DFT results

According to r2SCAN, a defect pair of the O vacancy and a Li substitutional on Zn in zincite (ZnO) has a transition level above valence band (+1/-1) of 1.23 eV. At the r2SCAN with HSE06 band edges level, a P substitutional on S in magnesium sulfide MgS (space group R3m) (3a position with (x, y, z) = (0, 0, 0.31)) shows a transition level above valence band (0/-1) of 2.04 eV and a transition level below conduction band (0/-1) of 2.49 eV.